DFT results

HSE06 hybrid DFT gives the (100) surface of paramontroseite vanadium dioxide (13.9 Å thick film) a density of states within about 0.2 eV of the Fermi level of 0.055 states/eV per atom, a spin polarisation near the Fermi level of 100 % and a largest spin moment on one atom of 0.943 μB.
r2SCAN+SOC gives a neutral missing platinum atom (VPt) (site 2 of 2) in Pt1 Rh2 Y1 (space group C2/m, no. 12) (relative to the pure elements, supercell of 36 atoms) a formation energy of 1.87 eV.
DFT-LDA predicts that Al1 La2 Si1 (space group Pmc21, no. 26) has a density of states within about 0.4 eV of the Fermi level of 0.908 states/eV per atom.
GFN1-xTB (tight binding) predicts that Al1 As1 Ga2 In1 P3 (space group Pm, no. 6) has a transverse speed of sound in a polycrystal of 2.807 km/s and an elastic Debye temperature of 328.2 K.
r2SCAN meta-GGA gives Ba3 La4 O9 (space group R3, no. 146) a volume of 19.7 Å³ per atom.
HSE06 hybrid DFT gives Cl substituting for Se (next to 1 Nb and 2 Ti) in a sheet of Nb2TiSe6 (1 in 18) (remark: doubtful: it includes the strain energy of another functional's geometry) a substitution energy of -1.63 eV.
DFT (PBEsol) gives a neutral missing carbon atom (Va_C) (site 2 of 2) in Al2 C3 V5 (space group R-3m, no. 166) (relative to the pure elements, supercell of 40 atoms) a formation energy of 1.47 eV.
r2SCAN meta-GGA predicts that tellurium-site arsenic (AsTe) (site 2 of 2) in Cd1 Cu2 S1 Sn1 Te3 (space group Cm, no. 8) (1 in every 12 substituted) (remark: doubtful: a missing or small moment may come from starting with too little spin, or none) has a theoretical gap between filled and empty levels of 0.000 eV.
HSE06 hybrid DFT gives a neutral missing tantalum atom (VTa) (next to 2 Mo, 2 Ta and 4 W) in Mo2 Ta5 W5 (space group C2/m, no. 12) (relative to the pure elements, supercell of 36 atoms) (remark: doubtful: it includes the strain energy of another functional's geometry) a formation energy of 4.50 eV.
HSE06 hybrid DFT predicts that the (11-20) surface of TlNiGaF6 (space group P312) (10.4 Å film) has a largest spin moment on one atom of 1.801 μB.
DFT (PBEsol) predicts that the (101) surface of Zr2N2O (space group I4/mmm) (11.3 Å film) has a surface energy of 1.04 J/m².
BEEF-vdW gives the (010) surface of Co1 Fe2 Se4 (space group C2/m, no. 12) (6.9 Å thick film) a theoretical band gap of 0.00 eV.